Calculated properties

formula; system; theory; remark; result
a Ga vacancy near the interface of Al2O3 on Ga-terminated GaAs(001); 9.0 Å into the GaAs from interface 2, the lower cation-terminated (001) face of GaAs against Al2O3, at a site bonded to 4 As; HISS; "one site in one model; the defect moves or rebonds away from this site; not converged with the cell's size; the same calculation in HSE06 missed its lab check"; transition level above valence band of GaAs (+1/-2) 0.61 eV
As vacancy near the pseudomorphic Al0.25Ga0.75As/GaAs(001) interface; 3.5 Å into the GaAs from interface 1, at a site bonded to 4 Ga; HISS; "one site in one model; the same calculation in HSE06 missed its lab check"; "transition level above valence band of GaAs (+3/+1) 0.17 eV; transition level above valence band of GaAs (+1/-1) 0.96 eV"
As_Ga centre near the interface of HfO2-capped GaAs(110); 4.9 Å into the GaAs from interface 2, the lower (110) face of GaAs against HfO2, at a site bonded to 4 As; r²SCAN; "one site in one model; a metastable level in HSE06; the same calculation in HSE06 missed its lab check"; transition level above valence band of GaAs (-1/-2) 0.72 eV